Calculated properties

Compound  System  Functional  Remark  ¹⁷O quadrupole coupling constant (C_Q) [MHz]  Electric-field-gradient (EFG) asymmetry η
amorphous InGaZnO4 cooled from the melt at 270 K/ps  O atom (bonded to 1 In, 1 Ga and 2 Zn; 2.92 Å from the defect) at interstitial H (charge -1; as H on metal; nearest metals In at 1.8 Å, In at 2.8 Å, Zn at 3.1 Å, Ga at 3.1 Å and Zn at 3.3 Å)  r²SCAN  such values missed their lab check; a learned potential made the glass; usually not the lowest form at this charge  3.80  0.66